| formula | space group | theory | shear modulus [GPa] | E-modulus [GPa] | Poisson's ratio ν | density ρ [g/cm³] | bulk modulus B [GPa] | universal anisotropy index A^U | lab value |
|---|---|---|---|---|---|---|---|---|---|
| NaSr2IO6 | P21/c | r2SCAN | 46.8 | 117 | 0.26 | 5.14 | 79.0 | 0.26 | - |
| 1T-platinum(IV) sulfide | P-3m1 | r2SCAN+rVV10 | 35.3 | 85.6 | 0.21 | 7.68 | 23.3 | 7.2 | density 7.66 g/cm³ (298 K) |
| Fe2CoAl4 | I4/mmm | r2SCAN | 79.4 | 193 | 0.22 | 4.90 | 112 | 1.1 | - |
| Mo5Re24 | I-43m | r2SCAN | 95.6 | 263 | 0.38 | 18.7 | 360 | 0.21 | - |
| Pd5ZnSe | P4/mmm | r2SCAN | 52.0 | 140 | 0.35 | 10.3 | 152 | 0.51 | - |
| Ca4Fe9O17 | P1 | r2SCAN+U | 57.7 | 153 | 0.32 | 4.36 | 145 | 0.14 | - |
| WMo | Cmmm | r2SCAN | 144 | 372 | 0.29 | 14.7 | 297 | 0.10 | - |
| CaLa3P4 | Pm-3m | r2SCAN+rVV10 | 33.4 | 86.5 | 0.30 | 4.46 | 71.0 | 0.97 | - |